Calculated properties

| Formula | System | Functional | Remark | Result |
|---|---|---|---|---|
| OH-terminated amorphous TiO₂ (4.1 OH nm⁻²) | reaction MoCp2H2 → MoH(C5H5)2* + H* (MoCp2H2 = bis(cyclopentadienyl)dihydridomolybdenum), 1.46 nm² cell | r2SCAN+rVV10 | one patch of a glass that a learned potential made | Bader charge of the reacting O atom at the transition state -1.16 e; Bader charge of the reacting Ti atom at the transition state 2.24 e; Bader charge of the reacting Mo atom at the transition state 1.46 e; Bader charge of the reacting H atom at the transition state -0.41 e |
| B-doped wurtzite Al₀.₇₅Sc₀.₂₅N with B on 8.33% of cation sites | (0001) film at +1% biaxial strain, one quasi-random Al32Sc12B4N48 cell, single domain | r2SCAN+rVV10 | - | piezoelectric tensor component e33 at fixed internal coordinates -0.47 C/m²; internal-relaxation part of the piezoelectric stress coefficient e33 3.02 C/m²; clamped-ion elastic constant C33 400 GPa |